First-principles data

| crystal | symmetry | functional | remark | result |
|---|---|---|---|---|
| MnAl$_{4}$ | Im$\bar{3}$m, no. 229 | r2SCAN meta-GGA | - | largest atomic moment 1.88 μB; magnetisation 0.00 T; size of the spin polarisation at Fermi level 0.00 %; lead of parallel spins over the best other order -146 meV per magnetic atom |
| Th$_{2}$MoO$_{5}$ | I4/m, no. 87 | r2SCAN meta-GGA | - | largest atomic moment 0.64 μB; magnetisation 0.00 T; lead of parallel spins over the best other order -97 meV per magnetic atom |
| Ni$_{17}$CuSn$_{4}$TeSe$_{3}$ | P4mm, no. 99 | r2SCAN meta-GGA | the magnetic order is undecided | largest atomic moment 0.25 μB; magnetisation 0.03 T; size of the spin polarisation at Fermi level 4 %; lead of parallel spins over the best other order -1 meV per magnetic atom |
| Ba$_{2}$NiNbO$_{6}$ | P6$_{3}$mc, no. 186 | r2SCAN+U | - | largest atomic moment 1.67 μB; magnetisation 0.09 T; lead of parallel spins over the best other order 127 meV per magnetic atom |
| Fe$_{5}$Te$_{4}$ | I4/m, no. 87 | r2SCAN meta-GGA | - | largest atomic moment 2.93 μB; magnetisation 0.00 T; size of the spin polarisation at Fermi level 0.00 %; lead of parallel spins over the best other order -9 meV per magnetic atom |
| MnAs$_{2}$ | Pnnm, no. 58 | r2SCAN meta-GGA | - | largest atomic moment 3.28 μB; magnetisation 0.00 T; size of the spin polarisation at Fermi level 0.00 %; lead of parallel spins over the best other order -32.4 meV per magnetic atom |
| YbNiP | P6$_{3}$/mmc, no. 194 | r2SCAN meta-GGA | the magnetic order is undecided | largest atomic moment 0.39 μB; magnetisation 0.05 T; size of the spin polarisation at Fermi level 40 %; lead of parallel spins over the best other order -1 meV per magnetic atom |
| Ba$_{4}$Sn$_{2}$RuO$_{10}$ | I4/mmm, no. 139 | r2SCAN meta-GGA | the magnetic order is undecided | largest atomic moment 1.18 μB; magnetisation 0.10 T; size of the spin polarisation at Fermi level 87 %; lead of parallel spins over the best other order 0.0 meV per magnetic atom |
| LiV$_{6}$O$_{7}$ | R$\bar{3}$, no. 148 | r2SCAN meta-GGA | - | largest atomic moment 1.96 μB; magnetisation 0.00 T; size of the spin polarisation at Fermi level 0.00 %; lead of parallel spins over the best other order -341 meV per magnetic atom |
| CsCu2PaSe4 | Amm2 | r2SCAN meta-GGA | the magnetic order is undecided | largest atomic moment 0.08 μB; magnetisation 0.00 T; size of the spin polarisation at Fermi level 67 %; lead of parallel spins over the best other order 1.2 meV per magnetic atom |
| Ni$_{4}$Al$_{2}$Ti$_{9}$O$_{25}$ | P2$_{1}$, no. 4 | r2SCAN+U | - | largest atomic moment 1.67 μB; magnetisation 0.00 T; lead of parallel spins over the best other order -2 meV per magnetic atom |
| Ca2FeGaO6 | P21/c | r2SCAN+U | the magnetic order is undecided | largest atomic moment 2.79 μB; magnetisation 0.00 T; lead of parallel spins over the best other order -1 meV per magnetic atom |
| Gd₂CrSiO₈ | I4̄m2 | r2SCAN meta-GGA | the magnetic order is undecided | largest atomic moment 6.88 μB; magnetisation 0.00 T; lead of parallel spins over the best other order -2 meV per magnetic atom |
| LaMgGe | P4/nmm | r2SCAN meta-GGA | - | largest atomic moment 0.31 μB; magnetisation 0.13 T; size of the spin polarisation at Fermi level 14 %; lead of parallel spins over the best other order 16 meV per magnetic atom |
| Ba3MnTa2O9 | P-3m1 | r2SCAN meta-GGA | - | largest atomic moment 4.19 μB; magnetisation 0.00 T; lead of parallel spins over the best other order -5 meV per magnetic atom |
| Fe4CoBi2 | I4/mcm | r2SCAN meta-GGA | - | largest atomic moment 2.94 μB; magnetisation 1.27 T; size of the spin polarisation at Fermi level 61 %; lead of parallel spins over the best other order 9 meV per magnetic atom |